V16N17 (space group P-6m2) by DFT (r2SCAN) => energy of formation -1.25 eV per atom
BaNaO6ScW (space group #216) by hybrid DFT (HSE06) => energy of formation -2.77 eV per atom
Au2CdPt2 (space group #166) by DFT (r2SCAN) => energy of formation -0.10 eV per atom
Ca2SnSrTe4 (space group #166) by r2SCAN+rVV10 => energy of formation -1.52 eV per atom